[r²SCAN+rVV10] bare hexagonal La2O3(0001), reaction HfCl4 → HfCl3* + Cl* (dissociative adsorption), in-plane supercell area 1.20 nm² (remark: this method missed its lab check on barriers; a lower path may exist; the saddle may be that of another motion): activation barrier (from the adsorbed state) = 0.71 eV, transition-state energy (relative to the separated reactants) = -2.17 eV, reverse barrier = 0.03 eV
[rev-vdW-DF2] Ir(CH2CHCHCH2)Cp adsorbed on Ir(211) (remark: this method missed its lab check on binding energies): harmonic free energy of adsorption at 10 Pa (200 °C) = -3.04 eV, harmonic free energy of adsorption at 10 Pa (300 °C) = -2.74 eV, harmonic free energy of adsorption at 10 Pa (400 °C) = -2.43 eV
[GGA-PBEsol] P21/c monoclinic phase of ZrO₂ with Bi dopants at 6.25% of cation sites and charge-neutralizing O vacancies at 1.56% of sites, relaxed lattice parameters and positions (zero stress), one Zr₃₀Bi₂O₆₃ SQS, no configurational averaging (remark: not checked against measurements): energy relative to the polar Pca21 phase = -33.8 meV per formula unit
[PBE0-D3(BJ)/SMD//B3LYP-D4] Si-N bond-breaking reaction in wet etching of silicon nitride by aqueous HF plus H₃O⁺ (cluster model Si(NHSiH₃)₂F-NHSiH₃), associative reaction path, 1 M etchant as a preformed complex, 3 added explicit waters (remark: this method missed its lab check; ωB97M-V's Si-N barriers are far below those from measured etch rates): Gibbs energy barrier at 25 °C (largest rise from the reactants or any minimum reached first) = 38.7 kJ/mol, log10 of the Eyring rate per bond in s⁻¹ (25 °C, 1 mol/L of preassociated etchant) = 6.0
[HSE06 ΔSCF on r²SCAN+rVV10 geometries] clean p(2×2)-reconstructed Si₀.₅Ge₀.₅(100) surface with asymmetric dimers, surface Ge atom (bonded to Si and 3 Ge; 1.5 Å below the surface's top heavy atom; one of 3 alike) (remark: one random arrangement of the alloy; a 3p hole stands in for the 3d one): core-level Ge 3d5/2 binding energy (from the vacuum level, calibrated to one measured line) = 33.85 eV, core-level Ge 3d5/2 binding-energy shift (relative to the substrate's own line) = -0.09 eV
[rev-vdW-DF2] CH₃C(CH₂)CH₂_ad on N-term. ε-TaN(101̄1) (remark: this method missed its lab check): formation energy (against CH4(g) and H2(g)) = 1.70 eV
[ωB97M-V//ωB97X-D3(BJ)] removal of one neutral oxygen atom from gaseous WO₃⁻ to leave WO₂⁻ (remark: not checked against measurements): dissociation energy at 0 K = 7.42 eV
[PBE0-D3(BJ)//ωB97X-D3(BJ)] gas-phase dissociative ionization e⁻ + BuPO3H2 → CH2CH2P(O)(OH)2 + C2H5⁺ + 2 e⁻, parent molecule: butylphosphonic acid (remark: not checked against measurements): thermochemical threshold energy at 0 K = 11.77 eV